DFT results

| formula | system | method | remark | quadrupole coupling C_Q of ¹⁷O [MHz] | field-gradient asymmetry η |
|---|---|---|---|---|---|
| amorphous InGaZnO4 | O atom (bonded to 3 In and 1 Ga at 1.95 to 2.31 Å), defect-free, quenched sample 1 | DFT-r2SCAN | such values missed their lab check; a learned potential made the glass | 2.28 | 0.20 |